First-principles data

thiourea (CH4N2S) (space group Pnma) was studied in r2SCAN+rVV10, where its density equals 1.53 g/cm³, its energy above competing phases equals 20 meV/atom and its cohesive energy equals 3.97 eV/atom.
The (010) facet of MnCoB₃ (space group Cmcm, No. 63) (slab: large) was studied in RPBE, where its adsorption energy of Cl by RPBE equals -0.28 eV.
In₂GeS (space group I-42d, No. 122) was studied in HSE, where its calculated band gap equals 0.61 eV.
Pb₈HfTi₇O₃₂ (space group Fmm2, No. 42) was studied in HSE, where its formation energy equals -1.92 eV per atom.